Mg₂Pd₃Zn₂ (space group Cmmm); DFT (r2SCAN); nearest neighbours (Zn–Zn): 2.60 Å; nearest neighbours (Pd–Zn): 2.62 Å; nearest neighbours (Mg–Pd): 2.73 Å
ordered YTe₀.₇₅S₀.₂₅ (space group Cmmm); r2SCAN+rVV10; nearest neighbours (Y–S): 2.70 Å; nearest neighbours (Y–Te): 3.01 Å
Mn3FeIr4 (space group Pmmm); DFT (r2SCAN); nearest neighbours (Fe–Ir): 2.63 Å; nearest neighbours (Mn–Ir): 2.64 Å
MgIr2 (space group C2/m); DFT (r2SCAN); nearest neighbours (Ir–Ir): 2.62 Å; nearest neighbours (Mg–Ir): 2.64 Å
Ca₂TbUO₆ (space group R3); r2SCAN+U; nearest neighbours (U–O): 2.16 Å; nearest neighbours (Tb–O): 2.25 Å; nearest neighbours (Ca–O): 2.32 Å
Ca5AgAu4 (space group P4/mmm); DFT (r2SCAN); nearest neighbours (Ca–Au): 3.10 Å; nearest neighbours (Ca–Ag): 3.20 Å
TaRh₆Pt₂ (space group C2/m); DFT (r2SCAN); nearest neighbours (Rh–Rh): 2.64 Å; nearest neighbours (Rh–Pt): 2.70 Å; nearest neighbours (Ta–Rh): 2.71 Å
KCoNpCl₆ (space group P312); r2SCAN+U+rVV10; nearest neighbours (Co–Cl): 2.47 Å; nearest neighbours (Np–Cl): 2.75 Å; nearest neighbours (K–Cl): 3.08 Å
LiMn3Br8 (space group R-3m); r2SCAN+U+rVV10; nearest neighbours (Mn–Br): 2.63 Å; nearest neighbours (Li–Br): 2.68 Å
La2CuGe2 (space group C2/m); DFT (r2SCAN); nearest neighbours (Cu–Ge): 2.47 Å; nearest neighbours (La–Ge): 3.14 Å
Y₂Mn₂Ni₁₅ (space group R3̄m); DFT (r2SCAN); nearest neighbours (Ni–Ni): 2.38 Å; nearest neighbours (Mn–Mn): 2.49 Å; nearest neighbours (Y–Ni): 2.93 Å
CuGa₁₂Al₆ (space group R3̄); DFT (r2SCAN); nearest neighbours (Cu–Ga): 2.58 Å; nearest neighbours (Ga–Al): 2.61 Å; nearest neighbours (Ga–Ga): 2.65 Å
HfZrIrCu (space group F4̄3m); DFT (r2SCAN); nearest neighbours (Hf–Cu): 2.83 Å; nearest neighbours (Hf–Ir): 2.83 Å; nearest neighbours (Zr–Ir): 2.83 Å
Ca3Ga4Ge4 (space group Immm); DFT (r2SCAN); nearest neighbours (Ge–Ge): 2.59 Å; nearest neighbours (Ga–Ge): 2.60 Å; nearest neighbours (Ca–Ge): 3.09 Å
Sc₃CoCu₂ (space group Cmmm); DFT (r2SCAN); nearest neighbours (Sc–Co): 2.72 Å; nearest neighbours (Sc–Cu): 2.75 Å
ordered Sr₀.₅Ca₀.₅Mg (space group P4/mmm); DFT (r2SCAN); nearest neighbours (Ca–Mg): 3.43 Å; nearest neighbours (Sr–Mg): 3.65 Å